First-principles data

With ωB97X-D3(BJ), we obtain for gaseous c-C5F10⁺ (doublet, cation of: decafluorocyclopentane) a smallest carbon-fluorine bond distance of 1.282 angstrom, a longest C–F bond distance of 1.346 angstrom, a C-C bond length (min.) of 1.556 angstrom and a d_max(C–C bond) of 2.121 angstrom.
Calculations on an isolated neutral Sn–Pb atom pair (lowest state found, E_int/Vnn, with Vnn the nuclear repulsion energy) with scalar-relativistic r2SCAN (remark: not checked against measurements) yield a ratio of the interatomic potential to the unscreened nuclear Coulomb repulsion at 0.4 Å of 0.0601, a ratio of the interatomic potential to the unscreened nuclear Coulomb repulsion at 0.45 Å of 0.0475, a ratio of the interatomic potential to the unscreened nuclear Coulomb repulsion at 0.5 Å of 0.0383, a ratio of the interatomic potential to the unscreened nuclear Coulomb repulsion at 0.6 Å of 0.0260, a ratio of the interatomic potential to the unscreened nuclear Coulomb repulsion at 0.7 Å of 0.0176 and a ratio of the interatomic potential to the unscreened nuclear Coulomb repulsion at 0.8 Å of 0.0121.
Calculations on the reaction As-As + H2O → As-OH + H-As of one molecule with one As-As bond in amorphous As2Se3 (at one 2.57 Å bond picked as typical, with the attacked As bonded to 2 Se and 1 As, and the leaving As to 2 Se and 1 As at angles of 96° and 97° to the bond) with PBE0-D3(BJ) on r2SCAN+rVV10 geometries (remark: a learned potential made the glass; the highest of 2 saddles; a higher saddle may lie on the way) yield a calculated transition-state band gap at Γ of 2.56 eV.
Calculations on AlH(CH3)2 adsorbed on the Al/Ni termination of NiAl(110) with detailed balance with unit sticking on rev-vdW-DF2 (remark: this method missed its lab check on binding energies) yield a log10 of the desorption rate constant in s⁻¹ at 200 °C of -1.3, a log10 of the desorption rate constant in s⁻¹ at 300 °C of 1.8 and a log10 of the desorption rate constant in s⁻¹ at 400 °C of 4.0.